First-principles data

## lanthanum oxide fluoride (R-3m), in the YOF lattice
DFT-PBEsol results
hole mass (harmonic mean over directions): 2.014 m_e

## KTaO3 (Pm-3m), at 5 GPa
DFT (LDA) results
remark: doubtful
hole mass (harmonic mean over directions): 1.377 m_e

## RbAg3Br4 (Pm-3m)
DFT-PBE results
hole mass (harmonic mean over directions): 0.787 m_e
shear modulus (Hill average): 8.57 GPa
Young's modulus (Hill average): 23.21 GPa
highest zone-centre vibration of the computed cell: 189.3 cm⁻¹
Poisson's ratio (Hill average): 0.354
longitudinal speed of sound in a polycrystal: 2.703 km/s

## GaAlO3 (R3m)
PBE+D3(BJ) results
hole mass (harmonic mean over directions): 1.174 m_e
shear modulus (Hill average): 46.54 GPa
Young's modulus (Hill average): 121.8 GPa
elastic constant C11: 285.6 GPa
elastic constant C12: 158.9 GPa

## half-Heusler HfPtGe (F-43m)
DFT-PBEsol results
hole mass (harmonic mean over directions): 0.317 m_e
shear modulus (Hill average): 65.72 GPa
Young's modulus (Hill average): 174.0 GPa
elastic constant C11: 227.2 GPa
elastic constant C12: 132.9 GPa
elastic constant C44: 82.06 GPa

## β-trilithium antimonide
PBEsol+D3 results
hole mass (harmonic mean over directions): 0.272 m_e

## delta-HAlO2 (Pmn21), under biaxial strain of +1.5% in the (001) plane
DFT-PBE results
remark: doubtful
hole mass (harmonic mean over directions): 1.990 m_e

## reidite (zirconium(IV) silicate) (I41/a)
DFT-PBE results
hole mass (harmonic mean over directions): 1.578 m_e

## ordered Sc0.25Ga0.5Al0.25N (P-4m2)
DFT-PBEsol results
hole mass (harmonic mean over directions): 0.900 m_e
shear modulus (Hill average): 70.41 GPa
Young's modulus (Hill average): 186.5 GPa
elastic constant C11: 329.9 GPa
elastic constant C12: 59.27 GPa

## boron nitride (F-43m), under biaxial strain of +3% in the (110) plane
DFT-PBEsol results
hole mass (harmonic mean over directions): 0.544 m_e
energy relative to the unstrained cell: 31.46 meV/atom
mean in-plane stress, positive in tension: 27.38 GPa

## zincblende boron monophosphide
WC results
hole mass (harmonic mean over directions): 0.281 m_e

## KYTe2 (R-3m)
LDA (VWN) results
hole mass (harmonic mean over directions): 0.311 m_e

## K3Sb (P63/mmc)
DFT (r2SCAN) results
remark: doubtful
hole mass (harmonic mean over directions): 1.500 m_e

## BeZnS2 (P3m1), +3% strain applied along the [0001] axis
WC results
hole mass (harmonic mean over directions): 0.523 m_e
energy relative to the unstrained cell: 7.457 meV/atom
uniaxial stress, positive in tension: 4.947 GPa

## Al3P2N (Cmc21)
DFT (r2SCAN) results
hole mass (harmonic mean over directions): 0.618 m_e

## KZnP (P-6m2), in the KZnAs lattice
SCAN results
hole mass (harmonic mean over directions): 0.233 m_e

## In2GaP3 (I-4m2)
DFT-PBE results
hole mass (harmonic mean over directions): 0.127 m_e

## zincblende aluminum monophosphide, +1% (001) biaxial strain, out-of-plane dimension fixed
revPBE+D3 results
hole mass (harmonic mean over directions): 0.340 m_e
energy relative to the unstrained cell: 2.447 meV/atom
mean in-plane stress, positive in tension: 1.850 GPa

## HfPtSi (F-43m)
DFT-PBEsol results
hole mass (harmonic mean over directions): 0.437 m_e
shear modulus (Hill average): 71.38 GPa
Young's modulus (Hill average): 188.8 GPa
elastic constant C11: 248.4 GPa
elastic constant C12: 141.5 GPa

## Si2N2O (Cmc21)
DFT (LDA) results
hole mass (harmonic mean over directions): 2.385 m_e

## TiSi2C3 (I-4m2), under biaxial strain of +2% in the (001) plane
DFT-PBE results
hole mass (harmonic mean over directions): 0.758 m_e
energy relative to the unstrained cell: 8.692 meV/atom
mean in-plane stress, positive in tension: 6.199 GPa

## ScInAlN3 (P3m1)
DFT-PBE results
remark: doubtful
hole mass (harmonic mean over directions): 0.708 m_e

## RbO3Cl (R3m)
MS2 results
hole mass (harmonic mean over directions): 3.685 m_e

## CdMg2N2 (P-3m1)
MS2 results
remark: doubtful
hole mass (harmonic mean over directions): 1.221 m_e